Computed values

* CuAsO<sub>3</sub> in R-3: HSE06 with spin–orbit coupling undoped conductivity over relaxation time (a, 600 K) 0.012 ×10¹⁸ per Ω m s, undoped conductivity over relaxation time (a, 900 K) 0.27 ×10¹⁸ per Ω m s, undoped conductivity over relaxation time (c, 600 K) 0.0087 ×10¹⁸ per Ω m s, undoped conductivity over relaxation time (c, 900 K) 0.19 ×10¹⁸ per Ω m s
* AgInHfS<sub>4</sub> in Imma: HSE06 with spin–orbit coupling undoped conductivity over relaxation time (a, 900 K) 0.00045 ×10¹⁸ per Ω m s, undoped conductivity over relaxation time (b, 900 K) 0.00045 ×10¹⁸ per Ω m s, undoped conductivity over relaxation time (c, 900 K) 0.00042 ×10¹⁸ per Ω m s
* Zn4InAs3 in R-3m: HSE06 with spin–orbit coupling undoped conductivity over relaxation time (300 K) 98 ×10¹⁸ per Ω m s, undoped conductivity over relaxation time (600 K) 99 ×10¹⁸ per Ω m s, undoped conductivity over relaxation time (900 K) 100 ×10¹⁸ per Ω m s
* Sr2Sn in Pnma: HSE06 with spin–orbit coupling undoped conductivity over relaxation time (c, 300 K) 7.8e-06 ×10¹⁸ per Ω m s, undoped conductivity over relaxation time (c, 600 K) 0.0074 ×10¹⁸ per Ω m s, undoped conductivity over relaxation time (c, 900 K) 0.11 ×10¹⁸ per Ω m s
* Al<sub>5</sub>Sb<sub>3</sub>Te<sub>3</sub> in Pmm2: HSE06 with spin–orbit coupling undoped conductivity over relaxation time (a, 900 K) 0.0021 ×10¹⁸ per Ω m s, undoped conductivity over relaxation time (b, 900 K) 0.00055 ×10¹⁸ per Ω m s, undoped conductivity over relaxation time (c, 900 K) 0.00080 ×10¹⁸ per Ω m s
* Li3NdSb2 in P-3m1: HSE06 undoped conductivity over relaxation time (a, 300 K) 0.35 ×10¹⁸ per Ω m s, undoped conductivity over relaxation time (a, 600 K) 1.8 ×10¹⁸ per Ω m s, undoped conductivity over relaxation time (a, 900 K) 4.4 ×10¹⁸ per Ω m s, undoped conductivity over relaxation time (c, 300 K) 0.83 ×10¹⁸ per Ω m s, undoped conductivity over relaxation time (c, 600 K) 4.0 ×10¹⁸ per Ω m s, undoped conductivity over relaxation time (c, 900 K) 8.2 ×10¹⁸ per Ω m s
* monoclinic NaSbS<sub>2</sub> in C2/c: r²SCAN with spin–orbit coupling undoped conductivity over relaxation time (600 K) 8.8e-05 ×10¹⁸ per Ω m s, undoped conductivity over relaxation time (900 K) 0.0071 ×10¹⁸ per Ω m s
* KCdSb in P4/nmm: r²SCAN with spin–orbit coupling (remark: The undoped crystal's own electrons and holes change the coefficient by 10 μV/K or more up to 10²⁰ per cm³ at 300 K, up to 10²⁰ at 600 K and up to 10²⁰ at 900 K, and the second set's often at heavier doping and lower temperature too. Those values, of which some even have their sign reversed, hang on the gap, and on giving electrons and holes the same relaxation time. r2SCAN usually makes a gap too narrow. HSE06 gives these bands a gap of 0.14 eV) undoped conductivity over relaxation time (300 K) 5.0 ×10¹⁸ per Ω m s, undoped conductivity over relaxation time (600 K) 8.9 ×10¹⁸ per Ω m s, undoped conductivity over relaxation time (900 K) 13 ×10¹⁸ per Ω m s
* BaCa<sub>2</sub>Sb<sub>2</sub> in P-3m1: HSE06 with spin–orbit coupling undoped conductivity over relaxation time (a, 900 K) 0.00046 ×10¹⁸ per Ω m s, undoped conductivity over relaxation time (c, 900 K) 0.00032 ×10¹⁸ per Ω m s
* SmN in Fm-3m: r²SCAN with spin–orbit coupling (remark: The undoped crystal's own electrons and holes change the coefficient by 10 μV/K or more up to 10¹⁹ per cm³ at 300 K, up to 10²⁰ at 600 K and up to 10²⁰ at 900 K, and the second set's often at heavier doping and lower temperature too. Those values, of which some even have their sign reversed, hang on the gap, and on giving electrons and holes the same relaxation time. r2SCAN usually makes a gap too narrow. In the DFT code and without spin-orbit coupling, HSE06 gives these bands a gap of 0.65 eV) undoped conductivity over relaxation time (300 K) 0.16 ×10¹⁸ per Ω m s, undoped conductivity over relaxation time (600 K) 2.1 ×10¹⁸ per Ω m s, undoped conductivity over relaxation time (900 K) 6.5 ×10¹⁸ per Ω m s
* ZrCl in R-3m: r²SCAN with spin–orbit coupling (remark: The undoped crystal's own electrons and holes change the coefficient by 10 μV/K or more up to 10²⁰ per cm³ at 300 K, up to 10²⁰ at 600 K and up to 10²¹ at 900 K, and the second set's often at heavier doping and lower temperature too. Those values, of which some even have their sign reversed, hang on the overlap, and on giving electrons and holes the same relaxation time. r2SCAN can close a real gap. HSE06 gives these bands no gap) undoped conductivity over relaxation time (a, 300 K) 34 ×10¹⁸ per Ω m s, undoped conductivity over relaxation time (a, 600 K) 39 ×10¹⁸ per Ω m s, undoped conductivity over relaxation time (a, 900 K) 44 ×10¹⁸ per Ω m s, undoped conductivity over relaxation time (c, 300 K) 0.67 ×10¹⁸ per Ω m s, undoped conductivity over relaxation time (c, 600 K) 0.45 ×10¹⁸ per Ω m s, undoped conductivity over relaxation time (c, 900 K) 0.35 ×10¹⁸ per Ω m s
* BaAuScSe<sub>3</sub> in P2<sub>1</sub>/m: r²SCAN with spin–orbit coupling (remark: The undoped crystal's own electrons and holes change the coefficient by 10 μV/K or more up to 10¹⁹ per cm³ at 600 K and up to 10²⁰ at 900 K, and the second set's often at heavier doping and lower temperature too. Those values, of which some even have their sign reversed, hang on the gap, and on giving electrons and holes the same relaxation time. r2SCAN usually makes a gap too narrow. HSE06 gives these bands a gap of 0.87 eV) undoped conductivity over relaxation time (300 K) 0.0012 ×10¹⁸ per Ω m s, undoped conductivity over relaxation time (600 K) 0.12 ×10¹⁸ per Ω m s, undoped conductivity over relaxation time (900 K) 0.71 ×10¹⁸ per Ω m s